DFT results

Q: What does HSE06 hybrid DFT give for a zinc vacancy in Zn₃InGaO₆ (R3m, No. 160) (site 3a at 0 0 0.12) (remark: further charges may be stable)?
A: The (3+/1+) thermodynamic transition level above the valence band edge is 0.54 eV, the (3+/1+) thermodynamic transition level below the conduction band edge is 2.26 eV, the (1+/1−) thermodynamic transition level above the valence band edge is 0.97 eV, the (1+/1−) thermodynamic transition level below the conduction band edge is 1.83 eV, the (1−/2−) thermodynamic transition level above the valence band edge is 1.31 eV and the (1−/2−) thermodynamic transition level below the conduction band edge is 1.48 eV.

Q: What does r²SCAN with HSE06 band edges give for a cerium dopant on a strontium site in orthorhombic strontium hafnate (Pnma, No. 62) (remark: further charges may be stable)?
A: The (2+/1+) thermodynamic transition level above the valence band edge is 2.33 eV, the (2+/1+) thermodynamic transition level below the conduction band edge is 3.52 eV, the (1+/0) thermodynamic transition level above the valence band edge is 5.35 eV and the (1+/0) thermodynamic transition level below the conduction band edge is 0.51 eV.

Q: What does HSE06 hybrid DFT give for a copper-on-potassium antisite in KCu₂NbSe₄ (Ama2, No. 40)?
A: The (0/1−) thermodynamic transition level above the valence band edge is 2.19 eV and the (0/1−) thermodynamic transition level below the conduction band edge is 0.02 eV.

Q: What does r²SCAN with HSE06 band edges give for a silicon-on-nitrogen antisite in calcium silicon nitride (CaSiN₂) (Pbca, No. 61) (site 8c at 0.15 0.72 0.04) (remark: further charges may be stable)?
A: The (3+/1+) thermodynamic transition level above the valence band edge is 1.50 eV, the (3+/1+) thermodynamic transition level below the conduction band edge is 3.25 eV, the (1+/0) thermodynamic transition level above the valence band edge is 1.67 eV, the (1+/0) thermodynamic transition level below the conduction band edge is 3.08 eV, the (0/1−) thermodynamic transition level above the valence band edge is 2.42 eV and the (0/1−) thermodynamic transition level below the conduction band edge is 2.33 eV.

Q: What does HSE06 hybrid DFT give for a pair made of an yttrium dopant on a titanium site and a nitrogen dopant on an oxygen site in anatase titanium dioxide?
A: The (1+/2−) thermodynamic transition level above the valence band edge is 2.43 eV and the (1+/2−) thermodynamic transition level below the conduction band edge is 1.22 eV.

Task: estimate the DD-RSH-CAM result for a potassium interstitial in KSnO(PO₄) (Pna2₁, No. 33) (remark: further charges may be stable).
Answer: (1+/0) thermodynamic transition level above the valence band edge 6.97 eV and (1+/0) thermodynamic transition level below the conduction band edge 0.83 eV

Q: What does r2SCAN meta-GGA give for a pair made of hydrogen in an interstitial position and an indium dopant on a zinc site in wurtzite zinc oxide?
A: The (2+/0) thermodynamic transition level above the valence band edge is 1.44 eV.

Q: What does HSE06 hybrid DFT give for F on O's site in NaAu(IO3)4 (P1) (site 1a at 0.85 0.34 0.55)?
A: The (1+/0) thermodynamic transition level above the valence band edge is 2.51 eV, the (1+/0) thermodynamic transition level below the conduction band edge is 1.09 eV, the (0/1−) thermodynamic transition level above the valence band edge is 2.99 eV and the (0/1−) thermodynamic transition level below the conduction band edge is 0.60 eV.

Task: estimate the DD-RSH-CAM result for a nitrogen dopant on an oxygen site in Ba₂Ti₄O₉F₂ (C2/m, No. 12) (site 4i at 0.35 0 0.44).
Answer: (1+/0) thermodynamic transition level above the valence band edge 1.10 eV, (1+/0) thermodynamic transition level below the conduction band edge 4.32 eV, (0/1−) thermodynamic transition level above the valence band edge 2.91 eV and (0/1−) thermodynamic transition level below the conduction band edge 2.51 eV

Task: estimate the r²SCAN+rVV10 with HSE06 band edges result for a hydrogen vacancy in C₈H₄F₃N (P2₁/c, No. 14) (site 4e at 0.1 0.15 0.89).
Answer: (1+/0) thermodynamic transition level above the valence band edge 2.36 eV, (1+/0) thermodynamic transition level below the conduction band edge 2.41 eV, (0/1−) thermodynamic transition level above the valence band edge 4.42 eV and (0/1−) thermodynamic transition level below the conduction band edge 0.35 eV

Q: What does r²SCAN+rVV10 with HSE06 band edges give for an aluminum vacancy in ordered In₀.₈₇₅Al₀.₁₂₅P (F-43m, No. 216) (remark: further charges may be stable)?
A: The (1+/3−) thermodynamic transition level above the valence band edge is 1.09 eV and the (1+/3−) thermodynamic transition level below the conduction band edge is 0.60 eV.

Q: What does r²SCAN+rVV10 with HSE06 band edges give for a thulium dopant on a calcium site in CaAl₂Te₄ (P4/nbm, No. 125) (remark: further charges may be stable; 4f levels left out)?
A: The (1+/0) thermodynamic transition level above the valence band edge is 1.95 eV and the (1+/0) thermodynamic transition level below the conduction band edge is 0.03 eV.

Task: estimate the HSE06 hybrid DFT result for hydrogen in an interstitial position in antifluorite potassium hexachloroplatinate.
Answer: (1+/0) thermodynamic transition level above the valence band edge 1.98 eV, (1+/0) thermodynamic transition level below the conduction band edge 1.09 eV, (0/1−) thermodynamic transition level above the valence band edge 2.57 eV and (0/1−) thermodynamic transition level below the conduction band edge 0.50 eV

Q: What does HSE06 hybrid DFT give for a magnesium dopant on a gallium site in BaCaGa₄O₈ (Imm2, No. 44)?
A: The (0/1−) thermodynamic transition level above the valence band edge is 1.22 eV and the (0/1−) thermodynamic transition level below the conduction band edge is 3.70 eV.

Q: What does r2SCAN meta-GGA give for a pair made of hydrogen in an interstitial position and a zirconium dopant on a lanthanum site in A-type lanthanum oxide?
A: The (2+/0) thermodynamic transition level above the valence band edge is 2.58 eV and the (0/2−) thermodynamic transition level above the valence band edge is 4.08 eV.

Task: estimate the r²SCAN with HSE06 band edges result for a lutetium interstitial in Lu₃ScO₆ (R-3, No. 148).
Answer: (0/1−) thermodynamic transition level above the valence band edge 5.60 eV and (0/1−) thermodynamic transition level below the conduction band edge 0.35 eV

Q: What does r²SCAN with HSE06 band edges give for a holmium dopant on a calcium site in CaZrV₂O₈ (I-4m2, No. 119) (remark: further charges may be stable; 4f levels left out)?
A: The (1+/0) thermodynamic transition level above the valence band edge is 3.51 eV and the (1+/0) thermodynamic transition level below the conduction band edge is 0.47 eV.

Q: What does r²SCAN with HSE06 band edges give for an oxygen vacancy in magnesium metastannate (MgSnO₃) (R3c, No. 161) (remark: further charges may be stable)?
A: The (2+/1+) thermodynamic transition level above the valence band edge is 2.59 eV, the (2+/1+) thermodynamic transition level below the conduction band edge is 1.56 eV, the (1+/0) thermodynamic transition level above the valence band edge is 2.86 eV and the (1+/0) thermodynamic transition level below the conduction band edge is 1.28 eV.

Q: What does r²SCAN with HSE06 band edges give for a holmium dopant on a copper site in CuMg₂GaSe₄ (I-42m, No. 121) (remark: further charges may be stable; 4f levels left out)?
A: The (2+/0) thermodynamic transition level above the valence band edge is 1.73 eV and the (2+/0) thermodynamic transition level below the conduction band edge is 0.48 eV.

Task: estimate the r²SCAN with HSE06 band edges result for hydrogen in an interstitial position in ordered BeTe₀.₅Se₀.₅ (I-42d, No. 122).
Answer: (1+/1−) thermodynamic transition level above the valence band edge 1.11 eV and (1+/1−) thermodynamic transition level below the conduction band edge 1.84 eV

Q: What does r²SCAN with HSE06 band edges give for a copper vacancy in Ca₃Cu₂Zn₂As₄ (P-3m1, No. 164) (remark: Its formation energy is below zero at every Fermi level, so either the crystal takes up this defect in bulk, or a competing phase that would limit it isn't listed)?
A: The (0/1−) thermodynamic transition level above the valence band edge is 0.01 eV and the (0/1−) thermodynamic transition level below the conduction band edge is 0.66 eV.

Q: What does DD-RSH-CAM give for an oxygen interstitial in Tm₃B₅O₁₂ (Pmna, No. 53) (remark: 4f levels left out)?
A: The (1−/2−) thermodynamic transition level above the valence band edge is 5.50 eV and the (1−/2−) thermodynamic transition level below the conduction band edge is 3.44 eV.

Task: estimate the r²SCAN with HSE06 band edges result for a magnesium vacancy in MgB₂C₂ (Cmce, No. 64) (site 8f at 0 0.22 0.49).
Answer: (0/1−) thermodynamic transition level above the valence band edge 0.06 eV, (0/1−) thermodynamic transition level below the conduction band edge 1.83 eV, (1−/2−) thermodynamic transition level above the valence band edge 0.22 eV and (1−/2−) thermodynamic transition level below the conduction band edge 1.67 eV

Task: estimate the DD-RSH-CAM result for interstitial Nb in LuNbO4 (P2/c).
Answer: (5+/4+) thermodynamic transition level above the valence band edge 2.09 eV, (5+/4+) thermodynamic transition level below the conduction band edge 3.92 eV, (4+/3+) thermodynamic transition level above the valence band edge 3.12 eV, (4+/3+) thermodynamic transition level below the conduction band edge 2.89 eV, (3+/2+) thermodynamic transition level above the valence band edge 3.80 eV and (3+/2+) thermodynamic transition level below the conduction band edge 2.22 eV